Simulation summary

KLuBeTe3 (space group Cmcm) | r²SCAN+rVV10 | average QTAIM atomic volume of K: 22.2 Å3 | average QTAIM atomic volume of Lu: 15.3 Å3 | average QTAIM atomic volume of Be: 3.4 Å3 | average QTAIM atomic volume of Te: 47.4 Å3
Ti3InN (space group Pm-3m) | DFT (r2SCAN) | average QTAIM atomic volume of Ti: 11.5 Å3 | average QTAIM atomic volume of In: 27.0 Å3 | average QTAIM atomic volume of N: 12.0 Å3
CaMg2Ir (space group Pnma) | DFT (r2SCAN) | average QTAIM atomic volume of Ca: 15.1 Å3 | average QTAIM atomic volume of Mg: 9.1 Å3 | average QTAIM atomic volume of Ir: 52.9 Å3
Cu2Cr3NbS8 (space group Pmna) | DFT (r2SCAN) | average QTAIM atomic volume of Cu: 13.4 Å3 | average QTAIM atomic volume of Cr: 9.7 Å3 | average QTAIM atomic volume of Nb: 11.9 Å3 | average QTAIM atomic volume of S: 22.2 Å3
C12H8CdN8 (space group C2/c) | r²SCAN+rVV10 | average QTAIM atomic volume of Cd: 15.7 Å3 | average QTAIM atomic volume of C: 9.7 Å3 | average QTAIM atomic volume of N: 14.1 Å3 | average QTAIM atomic volume of H: 6.0 Å3
CsSb2 (space group C2/m) | r²SCAN+rVV10 | average QTAIM atomic volume of Cs: 41.4 Å3 | average QTAIM atomic volume of Sb: 43.8 Å3
PdC8O2N2H10I2 (space group P-1) | r²SCAN+rVV10 | average QTAIM atomic volume of N: 11.9 Å3 | average QTAIM atomic volume of H: 6.4 Å3 | average QTAIM atomic volume of Pd: 19.9 Å3 | average QTAIM atomic volume of C: 10.0 Å3 | average QTAIM atomic volume of O: 14.5 Å3 | average QTAIM atomic volume of I: 48.8 Å3
SrAgFe2Cl8 (space group C2/m) | r²SCAN+U+rVV10 | average QTAIM atomic volume of Ag: 19.2 Å3 | average QTAIM atomic volume of Sr: 19.4 Å3 | average QTAIM atomic volume of Fe: 12.6 Å3 | average QTAIM atomic volume of Cl: 32.3 Å3
NiPtTaO6 (space group P42nm) | r²SCAN+U | average QTAIM atomic volume of Ni: 8.6 Å3 | average QTAIM atomic volume of Pt: 11.7 Å3 | average QTAIM atomic volume of Ta: 9.1 Å3 | average QTAIM atomic volume of O: 11.6 Å3
Sc6CuSn2 (space group P-62m) | DFT (r2SCAN) | average QTAIM atomic volume of Sc: 14.5 Å3 | average QTAIM atomic volume of Cu: 34.4 Å3 | average QTAIM atomic volume of Sn: 40.4 Å3
Sc4TeS2 (space group Cmcm) | DFT (r2SCAN) | average QTAIM atomic volume of Sc: 13.4 Å3 | average QTAIM atomic volume of Te: 37.8 Å3 | average QTAIM atomic volume of S: 25.6 Å3
VPt2Zn (space group P4/mmm) | DFT (r2SCAN) | average QTAIM atomic volume of V: 9.6 Å3 | average QTAIM atomic volume of Pt: 18.6 Å3 | average QTAIM atomic volume of Zn: 10.5 Å3
Ca6IrSb2 (space group P-62m) | r²SCAN+rVV10 | average QTAIM atomic volume of Ca: 16.2 Å3 | average QTAIM atomic volume of Ir: 55.5 Å3 | average QTAIM atomic volume of Sb: 53.3 Å3
Tl3PuS3 (space group P21/m) | r²SCAN+rVV10 | average QTAIM atomic volume of Tl: 34.0 Å3 | average QTAIM atomic volume of Pu: 20.3 Å3 | average QTAIM atomic volume of S: 27.3 Å3
Hf2TaNb5 (space group I4/mmm) | DFT (r2SCAN) | average QTAIM atomic volume of Hf: 18.0 Å3 | average QTAIM atomic volume of Ta: 19.2 Å3 | average QTAIM atomic volume of Nb: 19.5 Å3
lithium scandate (space group I41/amd) | DFT (r2SCAN) | average QTAIM atomic volume of Li: 3.1 Å3 | average QTAIM atomic volume of Sc: 8.1 Å3 | average QTAIM atomic volume of O: 14.6 Å3
Ta6PtSn (space group Pm-3) | DFT (r2SCAN) | average QTAIM atomic volume of Ta: 16.5 Å3 | average QTAIM atomic volume of Pt: 23.0 Å3 | average QTAIM atomic volume of Sn: 20.8 Å3
LaCrWO6 (space group P-31c) | r²SCAN+U | average QTAIM atomic volume of La: 19.1 Å3 | average QTAIM atomic volume of Cr: 7.7 Å3 | average QTAIM atomic volume of W: 8.5 Å3 | average QTAIM atomic volume of O: 14.0 Å3
HfZrMoPd (space group P4mm) | DFT (r2SCAN) | average QTAIM atomic volume of Hf: 14.7 Å3 | average QTAIM atomic volume of Zr: 14.7 Å3 | average QTAIM atomic volume of Mo: 21.5 Å3 | average QTAIM atomic volume of Pd: 22.3 Å3
Rb3GdI6 (space group C2) | r²SCAN+rVV10 | average QTAIM atomic volume of Rb: 30.3 Å3 | average QTAIM atomic volume of Gd: 18.5 Å3 | average QTAIM atomic volume of I: 57.7 Å3
C18H18N2O (space group P-1) | r²SCAN+rVV10 | average QTAIM atomic volume of C: 10.2 Å3 | average QTAIM atomic volume of H: 6.7 Å3 | average QTAIM atomic volume of O: 13.5 Å3 | average QTAIM atomic volume of N: 12.8 Å3
RhPdP (space group P4/nmm) | DFT (r2SCAN) | average QTAIM atomic volume of Rh: 13.9 Å3 | average QTAIM atomic volume of Pd: 16.3 Å3 | average QTAIM atomic volume of P: 12.9 Å3
CaNiPaS4 (space group P21/m) | DFT (r2SCAN) | average QTAIM atomic volume of Ca: 13.5 Å3 | average QTAIM atomic volume of Ni: 11.5 Å3 | average QTAIM atomic volume of Pa: 18.5 Å3 | average QTAIM atomic volume of S: 23.8 Å3
K2HgPo (space group Fm-3m) | r²SCAN+rVV10 | average QTAIM atomic volume of K: 22.1 Å3 | average QTAIM atomic volume of Hg: 41.4 Å3 | average QTAIM atomic volume of Po: 58.4 Å3